1. osmium germanide OsGe (space group P2$_{1}$3), keeping the OsSi lattice: WC computed bandgap 0.38 eV
2. manganese osmium silicide Mn$_{2}$OsSi (space group Pmmm): PBEsol+SOC (remark: doubtful) magnetization M 0.50 μB per atom